Computed values

With LAK on r2SCAN geometries, we obtain for an In atom (bonded to 6 O; 3.95 Å from the defect) at an O vacancy (charge +2; the missing O was bonded to 1 In and 2 Ga; nearest metals Ga at 2.1 Å, In at 2.1 Å, Ga at 2.6 Å, Ga at 3.0 Å and In at 3.5 Å) in amorphous phase of In-Ga-Zn-O with 1:4:1 cation stoichiometry (remark: such values missed their lab check, which had only other elements; a learned potential made the glass) a quadrupole coupling constant C_Q of ¹¹⁵In of -129 MHz.
With LAK ΔSCF on r2SCAN geometries, we obtain for a Ga atom (with a share of the trapped electrons; neighbours O at 1.95, 1.96, 2.00 and 2.05 Å; nearest metal Ga at 2.46 Å; 1.81 Å from the defect) at an O vacancy (charge 0; the missing O was bonded to 3 Ga and 1 Zn; nearest metals Ga at 1.6 Å, Ga at 1.8 Å, Ga at 2.1 Å, Zn at 2.7 Å and Ga at 3.5 Å) in amorphous Ga-Zn-O with Ga:Zn = 5:1 (remark: not checked against measurements; a learned potential made the glass) a Ga 2p core-level shift (CLS) from the mean Ga binding energy in the pristine film of -0.46 eV.
With HSE06 ΔSCF on r2SCAN geometries, we obtain for the Mg-Ga pair (MgSi–GaSi) in alpha-quartz SiO2 (charge -1, atom: Mg with 4 O at 1.81 to 2.02 Å, part of the defect) (remark: such values missed their lab check, which had only other elements; the frozen core may make Mg's shifts 10 to 20% too large) a Mg 2p BE shift referenced to the magnesium-on-silicon defect with charge -2 of 2.98 eV.
Calculations on an individual Ta atom on the (110) surface of Ir with transition-state theory on RPBE with PBEsol's prefactor (remark: the same calculation in r2SCAN+rVV10 missed its lab check on barriers) yield a hopping rate per path in the second easiest direction at 25 °C of 4.9e-21 s⁻¹, a hopping rate per path in the second easiest direction at 100 °C of 1.7e-14 s⁻¹, a hopping rate per path in the second easiest direction at 250 °C of 4.6e-07 s⁻¹ and a hopping rate per path in the second easiest direction at 400 °C of 0.0061 s⁻¹.
With PBEsol ΔSCF on r2SCAN+rVV10 geometries, we obtain for a C atom (bonded to H and 2 C; one of 5 alike) of intact adsorbed aniline on (100)-oriented Si0.5Ge0.5 with a bare surface (tilted dimers, p(2×2) superstructure) (0.82 nm⁻² coverage) (remark: one random arrangement of the alloy; less sure, as electrons probably drifted into a level that the hole pulls down) a C 1s core-level binding energy (CLBE, from the surface's pre-adsorption vacuum level, aligned to one measured peak) of 290.08 eV.
Calculations on the O-Hf pair (O_i–Hf_In) in cubic In2O3 (charge 0, spin 1/2, on the In site with 6 O at a mean 2.19 Å, about C1 symmetry, nucleus: In with 6 O at 2.09 to 2.22 Å, 3.8 Å from the atom with the most spin) with PBEsol on HSE06 geometries (remark: this charge is never the stable one) yield an e²Qq/h of ¹¹⁵In of 139 MHz and a site spin magnetisation (Voronoi-cell integration) of 0.002 electrons.
With RPBE//rev-vdW-DF2, we obtain for the reaction Ta((CH3)3CN)* → Ta* + (CH3)3CN* on Al-terminated Al3Ta(110) precovered with 17.2 Al per nm² (1.4 nm² cell) (remark: the barrier may be far too high, as the path may not begin at the reactant's lowest pose; the surface itself rearranges; a lower path, on which other bonds change too, may exist; the clean surface was searched harder than the layer; only an estimate, as no saddle converged) a change in transition-state energy from the clean surface, with both energies relative to the gas of 0.58 eV.
With rev-vdW-DF2, we obtain for the reaction W(CH3)6* + O* → W(CH2)(CH3)5* + OH* on the W(110) surface (remark: this method missed its lab check) an activation energy relative to the separately adsorbed reactants of 1.15 eV.
Calculations on the etch step (*N)2(*NH)SiF + HF(g) → (*N)2SiF2···*NH2 (HF adding across the Si-N back bond (to *NH); biaxially strained by +2%) on β-Si3N4(0001) with 6.0 NH2 and 6.0 NH per nm² (1.56 nm² cell) with HSE06-D3(BJ)//r2SCAN+rVV10 with a ωB97M-V cluster correction (remark: not checked against measurements) yield a binding energy of the reactant to the surface (negative if bound) of -0.74 eV.
Calculations on an O atom (bonded to C, and to Al of the surface) of intact adsorbed hexafluoroacetylacetone (enol) on bare AlN(10-10) (coverage 1.08 per nm²) with HSE06 ΔSCF on r2SCAN+rVV10 geometries (remark: its lab check passed, but had no case like this; at best metastable, as a reacted form is lower) yield an O 1s core-level binding energy (CLBE, from the surface's pre-adsorption vacuum level, aligned to one measured peak) of 536.71 eV.
With DFT (LDA), we obtain for BaTiO3 (perovskite, 8 f.u.) with Sc-for-Ti substitution (×1) and interstitial H (×1) (lowest-energy configuration found, zero stress, space group P1, pseudocubic axes a ≤ b ≤ c, single-domain response at 0 K and constant strain) (remark: the same calculation in r2SCAN+rVV10 missed its lab check; functionals disagree over twofold along one direction; the cell is polar, so this may be a frozen ferroelectric's response) a smallest principal value of the zero-frequency dielectric tensor of 35.3, an intermediate principal static relative permittivity of 57.9 and a largest eigenvalue of the static dielectric tensor of 145.
Calculations on an In atom (bonded to 6 O; to 5 O without the defect; 2.55 Å from the defect) at interstitial H (charge +1; as a hydroxyl; nearest metals Ga at 2.3 Å, In at 2.6 Å, In at 2.6 Å, Ga at 2.7 Å and Ga at 2.7 Å) in amorphous In-Ga-O with In:Ga = 1:2 with LAK on r2SCAN geometries (remark: such values missed their lab check, which had only other elements; a learned potential made the glass; the sign means little, as η is near 1) yield a quadrupole coupling constant C_Q of ¹¹⁵In of -235 MHz.
With DFT (r2SCAN), we obtain for interstitial Ag in amorphous Ta39Al14N47 (largest interstitial voids as initial sites, relaxed, arithmetic mean over sites) (remark: this method missed its lab check; a learned potential made the glass; other atoms move most in some hops; single hops understate the barrier to diffusion) a smallest single-jump activation barrier of 1.39 eV and a solution energy at the saddle point of the lowest-barrier hop, relative to bulk Ag of 3.84 eV.
With rev-vdW-DF2, we obtain for a single V adatom on bare tetragonal W2N(001), of the β-Mo2N type (remark: the same calculation in r2SCAN+rVV10 missed its lab check on metal adatoms; the adatom is metastable, as it's lower once it enters or rearranges the surface; functionals disagree on its spin; the surface is metastable, as it has a lower form) an adsorption energy relative to the free atom (negative = bound) of -4.421 eV.
With r2SCAN+rVV10, we obtain for the band of the antisymmetric C-H stretch of CH3 bonded to Si (6 modes per cell) at the reacting site after the step SiMe3(NMe2) → SiMe3* + NMe2* on clean Ge(100)-p(2×2) with buckled dimers (cell covering 1.3 square nanometres) (remark: the product may have lower forms) a position of the band's lowest-lying mode in the harmonic approximation of 3071 1/cm, a highest harmonic normal-mode frequency within the band of 3110 1/cm, a harmonic frequency ω seen with the IR field perpendicular to the surface plane of 3083 1/cm and a harmonic frequency for in-plane polarization of 3091 1/cm.
Calculations on an ordered monolayer of the phosphonic acid C6H7O3P (R-PO(OH)2 → RPO3* + H2, R = phenyl) on clean tantalum (110) surface (areal density 4.35 nm⁻², 2-molecule supercell) with optB88-vdW on rev-vdW-DF2 geometries (remark: this kind of calculation missed its lab check; such changes were mostly too negative; noisy by about 0.05 eV) yield a Φ_coated − Φ_uncoated of -2.20 eV.
Calculations on a bilayer of α-In2Se3-type Al2Te3 (fourfold side down) in AbBcA BcCaB stacking (bottom-up stacking notation, uppercase anions) with rev-vdW-DF2 (remark: not checked against measurements; rough, as the gap is nearly or fully closed; sensitive to the choice of valence shells) yield an interlayer gap Δz between the interfacial atomic planes of 3.388 angstrom.
With r2SCAN on HSE06 geometries, we obtain for the N-Ca pair (NO–CaGa) in beta-Ga2O3 (charge +3, spin 1/2, on the O site with 3 Ga at a mean 1.91 Å and the Ga site with 6 O at a mean 2.00 Å, about C1 symmetry, nucleus: Ga with 4 O at 1.77 to 2.02 Å, 2.6 Å from the atom with the most spin) a nuclear quadrupole coupling constant (NQCC) of gallium-69 of 55.9 MHz and a site spin magnetisation (Voronoi-cell integration) of 0.013 electrons.
With hybrid DFT (HSE06), we obtain for the O-La pair (O_i–La_Al) in α-Al2O3 (charge -1, spin 1/2, about C1 symmetry, nucleus: O with 4 Al at 1.82 to 2.02 Å, 3.9 Å from the atom with the most spin) (remark: this charge is never the stable one) a p-projected spin magnetization within the atom's PAW sphere of 0.018 electrons.
Calculations on a free-standing (111) film of 10 cation layers cut from polar orthorhombic (Pca21) HfO2 (polar axis c, with 1 × (OH⁻ added on the positive face and H⁺ added on the negative face) per 45 Å² cell) with r2SCAN+rVV10 (remark: the same calculation in HSE06 missed its lab check; sensitive to the arrangement of H; the k-mesh can miss a band edge) yield a bulk-referenced ionization potential of the positively polarized surface of 7.19 eV and an ionisation energy I from bulk E_v at the surface with negative bound charge of 6.35 eV.
Calculations on the Si-Mn pair (SiGa–MnGa) in gallium nitride GaN (most stable configuration of each charge state) with hybrid DFT (HSE06) (remark: not checked against measurements) yield a P_min (q = 0), lowest principal value of the elastic dipole tensor P_ij (P > 0 for expansion) of -2.5 eV, a P_2 (q = 0), elastic dipole tensor eigenvalue with P_1 ≤ P_2 ≤ P_3 (positive for expansion) of -2.0 eV and a largest eigenvalue of the defect force-dipole tensor at charge 0 (positive when the defect expands the lattice) of -0.7 eV.
Calculations on interstitial W in BN [F-43m] (neutral, 1e20 defects/cm³) with HSE06 (partly with r2SCAN force constants) + T-matrix and Boltzmann transport (remark: the same calculation in r2SCAN missed its lab check; from a small supercell, whose images affect the defect strongly) yield a κ_L reduction at room temperature of 83 % and a Δ(1/κ) at room temperature of 5.3 m K/kW.
Calculations on a kink in the close-packed type-B ledge, whose riser is a triangular microfacet, on the (111) surface of Pt [#225] (non-reconstructed (9 11 5) vicinal model, 6.9 Å between kinks, 8.0 Å terraces, Pt site with CN = 6 for r_cut = 3.32 Å) with DFT-PBEsol yield a displacement u_⊥ from the bulk lattice site (normal to the vicinal plane, positive outwards) of -0.23 angstrom, a mean signed deviation of bond lengths from their bulk values of -3.9 % and a centre of gravity of the occupied d states referenced to the Fermi energy of -2.55 eV.
With harmonic transition-state theory on rev-vdW-DF2, we obtain for the elementary step SiCl3OCH(CH2N(CH3)2)(CH3)* → SiCl3* + dmap* on Ni/Si-terminated NiSi(010), axis setting b < a < c (dmap: 1-dimethylamino-2-propoxide) (remark: this method missed its lab check on barriers; the surface itself rearranges; it probably has a faster way to split; only an estimate, as no saddle converged) a log10(k_1/s⁻¹), forward step, T = 200 °C of 3.3, a log10(k_1/s⁻¹), forward step, T = 300 °C of 4.8, a log10(k_1/s⁻¹), forward step, T = 400 °C of 5.9, a log₁₀(k_−1/s⁻¹), reverse step, per site with θ = 1 for each reacting adsorbate, T = 300 °C of -3.1 and a log₁₀ of the surface reaction probability per collision from the gas phase at 300 °C of -2.2.
Calculations on the reaction Si-O + HBr → Si-Br + H-O of one molecule with one Si-O bond in La2Si2O7 in non-crystalline form (one bond selected for low E_TS, r = 1.66 Å, CN(attacked Si) = 4 O, CN(leaving O) = 2 Si, θ(Si–O–Si) = 123°) with r2SCAN on r2SCAN+rVV10 geometries (remark: barely checked against measurements; a learned potential made the glass; other bonds change too; probably about 0.2 eV too low, to judge by coupled cluster on molecules; the search is unsure in glasses with a metal; the highest of 2 saddles; the molecule is no longer intact at the start) yield an E_a (from the molecule's lowest state next to the bond) of 0.45 eV.
With RPBE//r2SCAN+rVV10, we obtain for the etch step *TiBr3 + *Br → TiBr4(g) (the Ti is an adatom, and takes Br from the terrace) on (0001) surface of titanium carrying 3.4 Br per nm² on the terrace (simulation cell with a 1.19 nm² cross-section parallel to the surface) (remark: not checked against measurements; its electronic state is in doubt; r2SCAN+rVV10's magnetism here may be an artefact; the saddle may be that of another motion) a barrier height above an intermediate of 0.33 eV, an E_a,reverse relative to an intermediate of 0.16 eV and an overall barrier including desorption (largest rise from any state to a later one) of 3.80 eV.
With rev-vdW-DF2, we obtain for Zr(CH3)Cl3* splitting into ZrCl3* and CH3* on the (110) facet of D0₂₃-ZrAl3, Al-terminated (remark: this method missed its lab check; the saddle has no imaginary mode on a rigid slab) an activation energy from the adsorbed reactant of 0.68 eV.
Calculations on gaseous NiHBr (name: bromohydridonickel) with binary-encounter-Bethe (BEB) theory on G0W0 levels//ωB97X-D3(BJ) (remark: not checked against measurements) yield an ionization rate constant K_iz for Maxwellian electrons at T_e = 2 eV of 2.5e-16 m³/s, an ionization rate constant K_iz for Maxwellian electrons at T_e = 3 eV of 2.1e-15 m³/s, an ionization rate constant K_iz for Maxwellian electrons at T_e = 5 eV of 1.3e-14 m³/s and an ionization rate constant K_iz for Maxwellian electrons at T_e = 10 eV of 6.1e-14 m³/s.
Calculations on the recoil ejection of H from the surface of initially clean Si(100)-p(2×2) (asymmetric dimers) with 3.4 HF/nm² added (H atom 0.08 Å below the topmost atom, with 1 H-Si bond to the surface, recoil along the outward surface normal, 1.18 nm² cell, 0 K) with PBEsol on r2SCAN geometries (remark: the same calculation in r2SCAN missed its lab check on differences between elements' cohesive energies) yield a vertical dissociation energy for removing a neutral hydrogen atom at fixed geometry of 3.50 eV.
With transition-state theory on r2SCAN+rVV10, we obtain for an isolated Au adatom at the B-type step (triangular microfacet) on Os(0001) (remark: this method missed its lab check on barriers; only a scale, as the barrier is under 3 kT) a per-path rate constant for adatom hopping on the terrace at 400 °C of 8.3e+10 s⁻¹.
With rev-vdW-DF2, we obtain for manganese cluster (n = 2) on a bare GaAs(110) substrate (minimum-energy configuration found, non-reacted with the surface) (remark: the same calculation in r2SCAN+rVV10 missed its lab check; an atom lies within the surface; the heaped form may be barely stable, or a saddle) an energy per atom to break the cluster up completely into isolated adatoms on the surface of 0.27 eV, an E_(N−1) + E_1 − E_N (adsorbed clusters and isolated adatom) of 0.54 eV and a cohesive energy per atom of the adsorbed cluster, including its bonding to the surface, vs. free atoms (positive = bound) of 2.42 eV.
With r2SCAN on r2SCAN+rVV10 geometries, we obtain for 2H-MoS2 (P63/mmc) substitutionally doped with rhenium to 5.8×10²⁰ cm⁻³ (3.12% of the molybdenum sites) (ordered uncharged dopants in a bulk layered crystal, r2SCAN+rVV10-optimized lattice of the undoped material, spin-orbit effects ignored) (remark: not checked against measurements) an energy of the K conduction-band valley above the conduction-band minimum (undoped host) of 0.064 eV and a doping-induced change in the K conduction-valley energy relative to the CBM of -0.018 eV.